FrCs₃I₄ [Cmmm, No. 65] by DFT-PBEsol -> heat of formation -1.68 eV per atom
HfS2 [R-3m], -1% uniaxial strain along [0001] by SevenNet-l3i5+D3(BJ) (machine-learned potential) -> strain-induced change in total energy 0.366 meV/atom, σ (uniaxial, tension positive) -0.534 GPa
RbLiS [P4/nmm, No. 129] by DFT-PBEsol (remark: without LO-TO splitting) -> ω_max(Γ) 394 cm⁻¹
ZrHfCN [I-4m2, No. 119] by WC -> D(E) averaged from about 0.2 eV below to about 0.2 eV above E_F 0.230 states/eV per atom
Ba2SrSb2AsP3 [Cm] by DFT-r2SCAN -> mean atomic volume 29.4 Å³/atom
Al₇As₄Sb₃ [R3m, No. 160] by DFT-r2SCAN -> heat of formation -0.43 eV per atom
IrAl₂ [Immm, No. 71] by MACE-MPA-0 (machine-learned potential) -> bulk modulus B 195 GPa
SrMgSSe [R3m, No. 160] by DFT-PBEsol -> mean atomic volume 23.2 Å³/atom